Calculated properties

We ran r2SCAN meta-GGA on a neutral vacant Bi site in Ba₄BiSe₂ (space group I4₁/amd, #141) (28 atoms per supercell) (remark: doubtful: the average over energy may be far from the value at the Fermi level itself, and can even change the other way) and found that its density of states within about 0.4 eV of the Fermi level is 0.794 states/eV per atom.
We ran rev-vdW-DF2 on Ru2CoNi3Al6 (space group P3m1) and found that its density of states within about 0.4 eV of the Fermi level is 0.496 states/eV per atom.
We ran HSE03 on Zr2NiAu3Al2 (space group P3m1) and found that its density of states within about 0.4 eV of the Fermi level is 0.388 states/eV per atom.
We ran GGA-PBEsol on Ti-site Zr in TiNbCo₅Al (space group P4/mmm, #123) (1 out of 4) and found that its density of states within about 0.4 eV of the Fermi level is 0.634 states/eV per atom, its spin polarisation near the Fermi level is -20.05 %, its net spin moment of the cell is 3.005 μB and its largest spin moment on one atom is 0.494 μB.
We ran r2SCAN meta-GGA on a neutral vacant Cu site (10-fold site) in Ca₂LaCu₄Ga₂ (space group C2/m, #12) (27 atoms per supercell) and found that its density of states within about 0.4 eV of the Fermi level is 0.564 states/eV per atom.
We ran GGA-PBEsol on TiSbSe (space group Immm, #71) and found that its density of states within about 0.4 eV of the Fermi level is 0.348 states/eV per atom.
We ran GAM on As-site Si in Ni₅GaAs (space group P4/mmm, #123) (1 out of 4) and found that its density of states within about 0.4 eV of the Fermi level is 0.584 states/eV per atom.
We ran r2SCAN meta-GGA on a neutral Pd vacancy in WPd2Ag (space group P4/mmm) (32-atom cell) and found that its density of states within about 0.4 eV of the Fermi level is 0.532 states/eV per atom.
When ordered CdS₀.₂₅Se₀.₂₅Te₀.₅ (space group Pmmm, #47) is calculated with MVS, the density of states within about 0.4 eV of the Fermi level is 0.189 states/eV per atom.
When Hf₂Zr₂Ti₃N₇ (space group R3m, #160) is calculated with GGA-PBEsol, the density of states within about 0.4 eV of the Fermi level is 0.358 states/eV per atom.
When a neutral Ni vacancy in Sc2NiGa (space group P4/mmm) (32-atom cell) is calculated with HISS, the density of states within about 0.4 eV of the Fermi level is 0.386 states/eV per atom.
We ran DFT-LDA on Y₅Ga₃ (space group C2/m, #12) and found that its density of states within about 0.4 eV of the Fermi level is 1.013 states/eV per atom.
When a neutral B interstitial in FeCo5Al6 (space group Cmmm) (36-atom cell) is calculated with HSE06 hybrid DFT, the density of states within about 0.4 eV of the Fermi level is 0.133 states/eV per atom.
When Sn-site Pb (next to 3 Ge and 1 Sn) in ordered Sn₀.₄Ge₀.₆ (space group Cm, #8) (1 out of 12) is calculated with HSE06 hybrid DFT, the density of states within about 0.4 eV of the Fermi level is 0.038 states/eV per atom.
We ran HSE06 hybrid DFT on Nb-site Ti in Ta₂NbMo₅ (space group I4/mmm, #139) (1 out of 4) and found that its density of states within about 0.4 eV of the Fermi level is 0.511 states/eV per atom.
When TaNb₆C₃N₄ (space group Cm, #8) is calculated with HSE06 hybrid DFT, the density of states within about 0.4 eV of the Fermi level is 0.381 states/eV per atom.
When ordered MoSnSe₀.₅S₃.₅ (space group Pm, #6) is calculated with rev-vdW-DF2, the density of states within about 0.4 eV of the Fermi level is 0.433 states/eV per atom and the energy of mixing from MoSnS4 and MoSnSe4 in the Pmmn structure is 1.550 meV/atom.
We ran vdW-DF2 on Ni-site As in L10 NiPt (25% As substitution) and found that its density of states within about 0.4 eV of the Fermi level is 1.134 states/eV per atom, its spin polarisation near the Fermi level is -30.35 %, its net spin moment of the cell is 2.38 μB and its largest spin moment on one atom is 0.576 μB.
When Ge-site In (site 4 of 4) in Sn₅Ge₇ (space group P4̄m2, #115) (1 out of 14) is calculated with optB88-vdW, the density of states within about 0.4 eV of the Fermi level is 0.185 states/eV per atom.
We ran GGA-PBEsol on a neutral vacant Zr site (next to 2 C and 1 O) in Zr₄CO (space group Pnc2, #30) (24 atoms per supercell) and found that its density of states within about 0.4 eV of the Fermi level is 0.745 states/eV per atom.
We ran DFT-LDA on a neutral vacant Rh site in NbRhCo₂ (space group P4/mmm, #123) (32 atoms per supercell) and found that its density of states within about 0.4 eV of the Fermi level is 1.066 states/eV per atom.
We ran N12 on LuPd2Si (space group Pnma) and found that its density of states within about 0.4 eV of the Fermi level is 0.385 states/eV per atom.
When Cu₅AlP (space group P4/mmm, #123) is calculated with r²SCAN-L, the density of states within about 0.4 eV of the Fermi level is 0.306 states/eV per atom.
When PtTa₂Te₅Se (space group Cm, #8) is calculated with HSE06 hybrid DFT, the density of states within about 0.4 eV of the Fermi level is 0.157 states/eV per atom.
When a neutral Pt vacancy in RhPtPdSn (space group Pmmm) (32-atom cell) is calculated with N12, the density of states within about 0.4 eV of the Fermi level is 0.829 states/eV per atom.
When La₂Rh₅B₄ (space group Fmmm, #69) is calculated with WC, the density of states within about 0.4 eV of the Fermi level is 0.362 states/eV per atom.
When Si-site In in PtNiSi (space group P4/nmm, #129) (1 out of 8) is calculated with HSE06 hybrid DFT, the density of states within about 0.4 eV of the Fermi level is 0.105 states/eV per atom.
When Ge-site Zn (9-fold site) in Sr₂Au₂Ge₃ (space group P2₁/m, #11) (1 out of 12) is calculated with GGA-PBEsol, the density of states within about 0.4 eV of the Fermi level is 0.357 states/eV per atom.
We ran GAM on neutral antisite In on the Rb sublattice in RbIn₄ (space group I4/mmm, #139) (25 atoms per supercell) and found that its density of states within about 0.4 eV of the Fermi level is 0.387 states/eV per atom.
When La3Co2In4 (space group P3) is calculated with DFT-LDA, the density of states within about 0.4 eV of the Fermi level is 0.818 states/eV per atom.
We ran r2SCAN meta-GGA on O-site N (next to 2 Al and 1 Pt) in PtAlO₄ (space group I4₁md, #109) (1 out of 16) and found that its density of states within about 0.4 eV of the Fermi level is 0.409 states/eV per atom.
When Rh-site Au in CrFe₄Rh (space group F4̄3m, #216) (1 out of 4) is calculated with HSE06 hybrid DFT, the density of states within about 0.4 eV of the Fermi level is 0.418 states/eV per atom, the spin polarisation near the Fermi level is -28.47 % and the largest spin moment on one atom is 3.709 μB.